Calculated properties

Within rev-vdW-DF2//r²SCAN+rVV10, the reaction As2(g) → As2* (adsorption of a growth species) on clean InAs(001)-β2(2×4) (2.96 nm² cell) (remark: not checked against measurements) is found to have an adsorption energy (negative if bound) of -1.09 eV.

one Ne atom on free-standing monolayer 1H-MoSe2 with O in place of one Se of the upper face was studied in HSE06-D3(BJ) on r²SCAN+rVV10 geometries (remark: r2SCAN+rVV10 missed its lab check on the few such cases measured), where its adsorption energy (in its physisorption well on the upper side, negative if bound) equals -0.061 eV.

one Ar atom on free-standing monolayer 1H-MoSe2 with O in place of one Se of the upper face was studied in HSE06-D3(BJ) on r²SCAN+rVV10 geometries (remark: r2SCAN+rVV10 missed its lab check on the few such cases measured), where its adsorption energy (in its physisorption well on the upper side, negative if bound) equals -0.197 eV and its adsorption energy (in its physisorption well on the way out below, negative if bound) equals -0.127 eV.

Within r²SCAN+rVV10, a lone CH4 molecule on free-standing graphene with a one-ring nanopore of six missing atoms (remark: r2SCAN+rVV10 missed its lab check on the few such cases measured; the molecule can also react with the sheet) is found to have an adsorption energy (in its physisorption well, negative if bound) of -0.143 eV.

Within rev-vdW-DF2 on r²SCAN+rVV10 geometries, HF (one molecule) on free-standing h-BN monolayer with a mono-H-terminated 13-atom pore (the three rings about one B, 9 rim atoms) (remark: r2SCAN+rVV10 missed its lab check on the few such cases measured) is found to have an adsorption energy (in its physisorption well, negative if bound) of -0.300 eV.

Within HSE06-D3(BJ)//r²SCAN+rVV10, the reaction GaCl(g) → GaCl* (adsorption of a growth species) on clean (001) surface of GaAs in the c(4×4)α reconstruction (A = 1.28 nm² per surface cell) (remark: not checked against measurements; a bond of the slab itself opens) is found to have an adsorption energy (negative if bound) of -1.55 eV.

Within rev-vdW-DF2, the S adatom on the mixed Co/Si-terminated CoSi2(110) surface (lowest-energy site at a coverage of 1.2 S/nm²) (remark: this method missed its lab check on pure metals) is found to have an adsorption energy (S taken from gaseous H2S minus H2, negative if exothermic) of -1.34 eV.

one Ne atom on free-standing monolayer h-BN with a triangular 16-atom hole (ten B and six N) whose 12 rim atoms are replaced by O (the relaxed defect's two sides differ, and one is called the upper) was studied in RPBE-D3(0) on r²SCAN+rVV10 geometries (remark: r2SCAN+rVV10 missed its lab check on the few such cases measured), where its adsorption energy (in its physisorption well on the upper side, negative if bound) equals -0.042 eV.

Cl* on Si-terminated TaSi2(10-12) (lowest-energy site at a coverage of 1.0 Cl/nm²) was studied in BEEF-vdW on rescaled rev-vdW-DF2 geometries (remark: the same calculation in rev-vdW-DF2 missed its lab check on pure metals; a host atom moved far off its site), where its adsorption energy (Cl taken from gaseous HCl minus ½ H2, negative if exothermic) equals -1.14 eV.

atomic N on the Si-terminated NbSi2(10-12) surface (1.0 N atoms/nm², most stable site) was studied in r²SCAN+rVV10 on rescaled rev-vdW-DF2 geometries (remark: the same calculation in rev-vdW-DF2 missed its lab check on pure metals), where its adsorption energy (N taken from gaseous NH3 minus 3/2 H2, negative if exothermic) equals -0.33 eV.

Within HSE06-D3(BJ)//r²SCAN+rVV10, the reaction As4(g) → As4* (adsorption of a growth species) on bare A face of InP(111) reconstructed with 2×2 periodicity (A = 1.80 nm² per surface cell) (remark: not checked against measurements) is found to have an adsorption energy (negative if bound) of -0.99 eV.

Within r²SCAN+rVV10 on rescaled rev-vdW-DF2 geometries, atomic F on the Mo/Si-terminated tetragonal MoSi2(110) surface (lowest-energy site at a coverage of 1.9 F/nm²) (remark: the same calculation in rev-vdW-DF2 missed its lab check on pure metals) is found to have an adsorption energy (F taken from gaseous HF minus ½ H2, negative if exothermic) of -1.10 eV.

C_ad on the (100) face of W (lowest-energy site at a coverage of 1.2 C/nm²) was studied in BEEF-vdW on rescaled rev-vdW-DF2 geometries (remark: the same calculation in rev-vdW-DF2 missed its lab check on pure metals), where its adsorption energy (C taken from gaseous CH4 minus 2 H2, negative if exothermic) equals -0.18 eV.

BH3 precursor or reactant on an unpassivated cubic TaN (100) surface, distorted (0.65 intact molecules per nm²) was studied in RPBE (remark: the same calculation in r2SCAN+rVV10 missed its lab check; the thin slab distorts; the surface is metastable, as it has a lower form), where its adsorption energy (against half a free B2H6 molecule) equals -1.14 eV.

Within BEEF-vdW on rescaled rev-vdW-DF2 geometries, P* on Si-terminated IrSi(011) (cell convention b < a < c, P, 1.3 nm⁻², minimum-energy site) (remark: the same calculation in rev-vdW-DF2 missed its lab check on pure metals) is found to have an adsorption energy (P taken from gaseous PH3 minus 3/2 H2, negative if exothermic) of -0.70 eV.

Within rev-vdW-DF2, atomic S on the Si/Ti-terminated C54-TiSi2(131) surface (cell axes ordered a < b < c, 1.4 S/nm², global-minimum site) (remark: this method missed its lab check on pure metals) is found to have an adsorption energy (S taken from gaseous H2S minus H2, negative if exothermic) of -2.36 eV.

The reaction As4(g) → As4* (adsorption of a growth species) on clean GaSb(110) (1.58 nm² cell) was studied in ωB97M-V//r²SCAN+rVV10 (remark: not checked against measurements), where its adsorption energy (negative if bound) equals -0.68 eV.

one Ne atom on free-standing pristine monolayer 1H-MoTe2 was studied in RPBE-D3(0) on r²SCAN+rVV10 geometries (remark: r2SCAN+rVV10 missed its lab check on the few such cases measured), where its adsorption energy (in its physisorption well, negative if bound) equals -0.046 eV and its energy relative to the free gas (in its well within the opening) equals 5.41 eV.

Within RPBE-D3(0) on r²SCAN+rVV10 geometries, a single H2 molecule on ideal (defect-free) free-standing 1H-MoTe2 monolayer (remark: r2SCAN+rVV10 missed its lab check on the few such cases measured) is found to have an adsorption energy (in its physisorption well, negative if bound) of -0.062 eV.